Computed values

We ran LAK + Boltzmann transport with a constant mean free path on zirconium tin carbide MAX phase (space group No. 194) (r2SCAN lattice parameters and atomic positions) (remark: not checked against measurements) and found that its transverse orbital magnetoresistance Δρ/ρ (averaged over three axes, with field times mean free path at 100 T nm) is 0.68 %, its transverse orbital magnetoresistance Δρ/ρ (averaged over three axes, with field times mean free path at 1000 T nm) is 24 %, its longitudinal orbital magnetoresistance Δρ/ρ (averaged over three axes, with field times mean free path at 100 T nm) is 0.29 % and its longitudinal orbital magnetoresistance Δρ/ρ (averaged over three axes, with field times mean free path at 1000 T nm) is 7.0 %. When Al-terminated θ-CuAl2(100) with a flat, clean surface (cut with its top layer 1.09 Å above the next (Al) layer, primitive surface cell) is calculated with LAK + Boltzmann transport (remark: the same calculation in r2SCAN missed its lab check on pure metals; the bare face reconstructs in a wider cell), the diffuseness 1 - p of electron scattering (share of drift momentum lost, 0 if specular) is 0.334, the added resistivity times thickness per surface of a thick film (averaged over current directions) is 4.97 μΩ cm nm, the added resistivity times thickness per surface of a thick film (current along [001]) is 3.48 μΩ cm nm, the added resistivity times thickness per surface of a thick film (current along [010]) is 6.47 μΩ cm nm, the diffuseness 1 - p of electron scattering (share of drift momentum lost, 0 if specular) (before relaxation) is 0.367 and the added resistivity times thickness per surface of a thick film (if it were fully diffuse) is 14.87 μΩ cm nm. When a Zn atom (bonded to 4 O at 1.91 to 1.99 Å) in amorphous InGaZnO4 (cooled at 270 K/ps) (defect-free, quenched sample 2) is calculated with r²SCAN (remark: such values missed their lab check; a learned potential made the glass), the quadrupole coupling C_Q of ⁶⁷Zn is 24.7 MHz and the field-gradient asymmetry η is 0.55. We ran ωB97M(2)//PBE0-D3(BJ) on the gas-phase reaction OsO2 → OsO + O (remark: not checked against measurements; spin-orbit coupling is treated only roughly; a ground state's spin is unsure) and found that its bond dissociation enthalpy at 298 K is 649.6 kJ/mol.